First-principles data

1. monoclinic ZrO2 [P21/c], Ca on Zr's site next to a vacancy of O, charge -2, on the O site with 3 Zr at 2.05 to 2.16 Å, atom: Ca with 6 O at 2.20 to 2.41 Å, part of the defect: HSE06 ΔSCF on r2SCAN geometries (remark: such values missed their lab check, which had only other elements) Ca 2p BE shift referenced to the calcium-on-zirconium defect with charge -2 -0.27 eV